Simulation summary

| Compound | Space group | Functional | Density ρ [g cm⁻³] | Energy above the convex hull of competing phases [meV/atom] | Energy of cohesion [eV atom⁻¹] |
|---|---|---|---|---|---|
| Rh₂S₅Zr | P-1 | r2SCAN+rVV10 | 4.96 | 102 | 5.10 |